According to r2SCAN+rVV10, the (011̄1) face of Nd₂TeS₂ [P3̄m1] (S termination above Nd) has a surface formation energy of 0.60 J/m2.